Calculated properties

formula, symmetry, functional, result
Ni₂Y₂Te₃O₁₂, C2/m, r2SCAN+U, average volume per atom 14.3 Å³/atom
Ag₃Ru₂As₅, Pm, r2SCAN+rVV10, formation enthalpy -0.22 eV/atom